Calculated properties

| formula | symmetry | case | functional | remark | result |
|---|---|---|---|---|---|
| α-quartz silicon(IV) oxide | P3221 | Mg(Si)-As(Si), charge -1, atom: Mg with 4 O at 1.86 to 1.99 Å, part of the defect | DFT-r2SCAN | - | QTAIM atomic charge of Mg in the ground state 1.67 e |
| monoclinic indium gallium zinc oxide | P2/m | Mg(Zn)-Hf(In), Ga and Zn ordered in rows, charge +1, on the In site with 6 O at 2.17 to 2.23 Å, atom: Mg with 5 O at 1.96 to 2.14 Å, part of the defect | DFT-r2SCAN | - | QTAIM atomic charge of Mg in the ground state 1.67 e |
| BP | F-43m | Mg on B's site at the coherent twin boundary on (111), a rotation twin, charge -1 | r2SCAN (VASP) | - | magnesium Bader net charge at the nearest site to the fault plane 1.5 e; minimum Mg–P separation for the site nearest the fault plane 2.271 Å; off-site shift Δr(Mg) at the site closest to the fault 0.03 Å; Q_Bader(Mg), far from the fault 1.5 e; shortest nearest-neighbour distance d(Mg–P) at a site remote from the fault 2.269 Å; Mg off-site displacement (far from the fault plane) 0.02 Å |
| magnesium monoxide | - | C(O), q = -2 | DFT-r2SCAN | - | q_Bader(Mg) averaged over 6 atoms 2.1 Å from the defect center 1.63 e; q_Bader(O) averaged over 9 atoms 3.1 Å from the defect center -1.68 e |
| AlN | P63mc | Mg on Al's site at the prismatic stacking fault on (11-20), with a shift of 1/2[1-101], charge -1 | DFT-r2SCAN | - | magnesium Bader net charge at the nearest site to the fault plane 1.69 e; nearest-neighbor distance of Mg on the site nearest the fault plane 1.987 Å; Q_Bader(Mg), far from the fault 1.69 e; shortest interatomic distance to Mg at a site far from the fault 2.023 Å |
| Al3Sc | Pm-3m | Mg on Sc's site | DFT-r2SCAN | - | Bader charge on Mg 1.59 e; magnetic moment on the Mg atom 0.0 μ_B; trace of the relaxation volume tensor 1.2 Å³; closest Mg-Al contact 2.88 Å |
| Mg on Ta's site in amorphous Ru50Ta50 | - | mean over sites | DFT-r2SCAN | a learned potential made the glass | Bader charge on the Mg atom 1.58 e; atoms-in-molecules (AIM) volume of Mg 5.3 Å³; local magnetic moment of Mg 0.0 μ_B; nearest-neighbor distance of Mg 2.70 Å |
| interstitial Mg atom in a-SiO2 with an OH:Si ratio of 1:6 | - | in charge state +2, mean value across supercells | DFT-r2SCAN | the glass is a bond-switching model | q_Bader(Mg) at the migration saddle 1.82 e; net spin moment at the transition state of migration 0 μ_B; first-neighbor distance of Mg at the saddle point for migration 2.07 Å; transition-state strain energy of the glass matrix for migration 2.23 eV |
| hexagonal elemental ruthenium | P63/mmc | Mg substituting for Ru at the I1 intrinsic stacking fault on (0001) | DFT-r2SCAN | - | magnesium Bader net charge at the nearest site to the fault plane 1.59 e; nearest-neighbor distance of Mg on the site nearest the fault plane 2.711 Å; Q_Bader(Mg), far from the fault 1.60 e; shortest interatomic distance to Mg at a site far from the fault 2.685 Å; relaxation volume far from the fault 2.4 Å³ |
| a-HfO2 between two TiN(001) contacts (5.2 extra O/nm²) | - | added Mg atom (bonded to 5 O at 1.91 to 2.08 Å; 3.1 Å into the amorphous HfO2 from the electrode's outer plane) at Mg on Hf's site (3.1 Å into the amorphous HfO2 from the electrode's outer plane) in a stack | DFT-r2SCAN | one small model of the interface; the stack has a lower, rebuilt form | magnesium net charge from Bader partitioning of the ground-state density 1.77 e; electron gain Δn at the core-hole site (bands within ~1 eV of EF) 0.00 |
| β-trisilicon tetranitride | P63/m | Mg(Si)-C(Si), charge 0, atom: Mg with 4 N at 1.93 to 2.07 Å, part of the defect | DFT-r2SCAN | - | QTAIM atomic charge of Mg in the ground state 1.63 e |
| cubic cobalt disilicide | Fm-3m | Mg(Co) | DFT-r2SCAN | - | Bader charge on Mg 1.52 e; magnetic moment on the Mg atom 0.0 μ_B; trace of the relaxation volume tensor 15.0 Å³; closest Mg-Si contact 2.56 Å |